Calculated properties

Task: estimate the r²SCAN+rVV10 result for C-doped m-Hf0.5Zr0.5O2 (P21/c), 3.12 cat% C (no applied stress, one SQS realization with cell contents Zr16Hf15CO64).
Answer: effective coordination number of C 3.0, mean bond length of C 1.284 Å, effective coordination number of Hf 6.7, mean bond length of Hf 2.126 Å, effective coordination number of Zr 6.6 and mean bond length of Zr 2.138 Å

Task: estimate the r²SCAN+rVV10 result for wurtzite AlN with substitutional Ti (8.33% of cations) and substitutional C (8.33% of anions) (no applied stress, one SQS realization with cell contents Al44Ti4C4N44).
Answer: effective coordination number of C 4.0 and mean bond length of C 1.937 Å

Q: What does r²SCAN+rVV10 give for t-phase ZrO2 (space group P42/nmc) with 6.25 cation% C (no applied stress, one SQS realization with cell contents Zr30C2O64) (remark: the tetragonal cell is distorted, and is tetragonal only on average)?
A: The effective coordination number of C is 3.0, the mean bond length of C is 1.292 Å, the effective coordination number of Zr is 6.4, the mean bond length of Zr is 2.138 Å, the effective coordination number of O is 3.1 and the mean bond length of O is 2.059 Å.

Task: estimate the r²SCAN+rVV10 result for perovskite SrTiO3 with 1 Ti replaced by C in a supercell of 4 formula units (stress-free P1 structure) (remark: not checked against measurements).
Answer: effective coordination number of C 3, largest displacement of C from its ideal site 1.15 Å, mean bond length of Ti 1.889 Å, shortest bond of Ti 1.706 Å, effective coordination number of Ti 4.6 and largest displacement of Ti from its ideal site 0.25 Å

Task: estimate the r²SCAN+rVV10 result for Pbcn-phase HfO2 with C substituting 3.12% of the cations (no applied stress, one SQS realization with cell contents Hf31CO64).
Answer: effective coordination number of C 3.0, mean bond length of C 1.299 Å, effective coordination number of Hf 5.7, mean bond length of Hf 2.074 Å, effective coordination number of O 2.8 and mean bond length of O 2.037 Å

Task: estimate the r²SCAN+rVV10 result for wurtzite AlN with substitutional Hf (8.33% of cations) and substitutional C (8.33% of anions) (no applied stress, one SQS realization with cell contents Al44Hf4C4N44).
Answer: effective coordination number of C 4.1 and mean bond length of C 1.980 Å

Task: estimate the r²SCAN+rVV10 result for C-doped antipolar orthorhombic Pbca HfO2 with 6.25% of the cation sites occupied by C (no applied stress, one SQS realization with cell contents Hf30C2O64).
Answer: effective coordination number of C 3.0, mean bond length of C 1.289 Å, effective coordination number of Hf 6.7, mean bond length of Hf 2.128 Å, effective coordination number of O 3.1 and mean bond length of O 2.044 Å